Simulation summary

1. C9H10AsNO4 in P-1: r2SCAN+rVV10 single-crystal elastic constant C24 6.5 GPa, single-crystal elastic constant C25 0.0 GPa, single-crystal elastic constant C26 3.0 GPa, single-crystal elastic constant C34 7.5 GPa, single-crystal elastic constant C35 -1.4 GPa, single-crystal elastic constant C36 -1.3 GPa
2. NaFe2Mo3O12 in P-1: r2SCAN+U energy above hull (E_hull) 5 meV per atom, density 3.89 g/cm^3
3. La2Ru2In3 in P-1: DFT (r2SCAN) interband ε_2 at 0.5 eV 30, interband ε_2 at 0.75 eV 29, interband ε_2 at 1 eV 27, interband ε_2 at 1.25 eV 23, interband ε_2 at 1.5 eV 24, interband ε_2 at 2 eV 24
4. C30H24N6 in P-1: r2SCAN+rVV10 m_e* 3.90 m_0
5. ScHf3Fe4 in R-3m: DFT (r2SCAN) CIELAB lightness L* 76, CIE a* 6, b* value 0.00, C* 6
6. Li3CuFe2O6 in C2/m: r2SCAN+U atomic volume 9.0 A^3/atom
7. Ti4GeSb7 in Pm: DFT (r2SCAN) shortest Ti–Ge bond length 2.72 Å, shortest Ge–Sb bond length 2.77 Å, shortest Ti–Sb bond length 2.82 Å
8. La2ScAu3Ge4 in P-4m2: DFT (r2SCAN) atomic volume 21.6 A^3/atom